Simulation summary

At the r2SCAN+rVV10 level, a sheet of BiSbSeTe2 (space group P21/m) (2 layers) shows a VBM depth below vacuum of 5.13 eV.
According to PBEsol+D3, a (11-20) slab of Al2NP (space group P3m1, no. 156) (7.0 Å thin film) has a calculated E_gap of 1.47 eV.
At the MACE-MPA-0 (machine-learned potential) level, SbGaSe2Te (space group R3m, no. 160) (remark: doubtful: it includes the strain energy of another functional's geometry) shows a formation enthalpy of -0.28 eV per atom.
At the PBEsol level, a (110)-oriented film of MnO (approximately 9 Å thick, with Fe on the outermost Mn sites) shows a work function of 3.66 eV.
According to PBE, a (0 0 1) slab of Fe2Ni3 (space group Immm, no. 71) (12.7 Å thin film) has a net spin moment of 1.51 μB/atom.
According to MACE-MPA-0 (machine-learned potential), In_Cd in CdS (space group R3m, no. 160) (doped at 1 in 16, biaxially strained by -0.75% in the (111) plane) has a ΔE_sub of 0.34 eV.
At the LDA level, a neutral Al vacancy (site 2 of 3) in GaAl3O6 (space group Cm) (30-atom cell, from the pure elements) (remark: doubtful: it includes the strain energy of another functional's geometry) shows a ΔEf of 13.06 eV.
According to MACE-MPA-0 (machine-learned potential), Mg_Cd^0 in MgCdTe2 (space group P3m1, no. 156) (36 atoms per supercell, pure elements as reference) has a ΔEf of -0.81 eV.
According to PBE, a (10-10) slab of wurtzite ZnSe (14.0 Å thin film) has a VBM depth below vacuum of 5.69 eV. Experimentally, ZnSe (phase not stated) has an ionisation energy of 6.82 eV (photothreshold).
At the r2SCAN level, a (0 1 0) slab of Pb5Se2Te3 (space group C2/m, no. 12) (12.6 Å thin film) shows a VBM depth below vacuum of 4.59 eV.
According to LDA, a nanosheet of Hf2VS4Se2 (space group Cm, no. 8) (2 monolayers) has a net spin moment of 0.12 μB/atom.
At the PBEsol level, SrCaCu3O5 (space group Imm2, no. 44) (remark: doubtful: the cell and its end members may not have kept one structure) shows a ΔE_mix vs. Immm Sr2Cu3O5 and Immm Ca2Cu3O5 of 9.358 meV/atom.
At the HSE06 level, a (1 1 0) slab of Al3PN2 (space group Cmc21, no. 36) (15.1 Å thin film) shows a calculated lowest direct bandgap of 3.601 eV.
According to PET-OMAD-S (machine-learned potential), Ti2Pt2AlAs (space group Pmn21, no. 31) has a volume of 15.4 Å³/atom.
At the PET-MAD-S 1.6 (machine-learned potential) level, the (100) surface of β-GaAlO3 (space group C2/m) (11.8 Å film) shows a specific surface energy of 0.83 J/m^2.
At the LAK level, V_N^0 in MoN (space group P63/mmc, no. 194) (in the nitrogen-rich limit, using a cell of 32 atoms) (remark: doubtful: it includes the strain energy of another functional's geometry) shows a ΔEf of 1.37 eV.
According to HSE06, a (1 1 0) slab of NaCl-type SrO (5.4 Å thin film) has an electron affinity (EA) of 1.57 eV. In experiments on SrO (Fm-3m), the electron affinity is 1 eV.
At the PBE level, SnGe2Si21 (space group Cmm2) (remark: doubtful: the gap is so narrow that the bands may be inverted) shows an average electron effective mass of 0.20 m₀.
According to PBE, a (1 1 0) slab of HfZrCN (space group P4/mmm, no. 123) (6.9 Å thin film) has a mean nearest-neighbour distance of 2.252 Å, a film thickness (nucleus to nucleus) of 4.789 Å and a shortest nearest-neighbor distance of 2.181 Å.
At the PBEsol level, a (1 1 0) slab of PdNi3 (space group Pmmm, no. 47) (8.3 Å thin film) shows a mean nearest-neighbour distance of 2.442 Å, a film thickness (nucleus to nucleus) of 6.418 Å and a shortest nearest-neighbor distance of 2.388 Å.
According to PBEsol, MnCoF4 (space group Cmmm, no. 65) (remark: not the ground state) has a cell parameter a of 6.711 Å, a cell length b of 6.739 Å, a lattice parameter c of 3.243 Å, a density of 4.299 g cm⁻³, a mean nearest-neighbour distance of 2.035 Å and a shortest nearest-neighbor distance of 1.997 Å.
At the HSE06@PBE level, a (1 1 1) slab of fluorite-type BaF2 (18.0 Å thin film) shows an electron affinity (EA) of 0.92 eV.
At the PBE level, PbSiC2 (space group R3m, no. 160) shows a calculated lowest direct bandgap of 0.695 eV.
At the SevenNet-0 (machine-learned potential) level, Pt_S^0 (next to 1 Hf and 2 Pt) in HfPtS2Se2 (space group Pm, no. 6) (24 atoms per supercell, pure elements as reference) (remark: doubtful: it includes the strain energy of another functional's geometry) shows a ΔEf of 1.80 eV.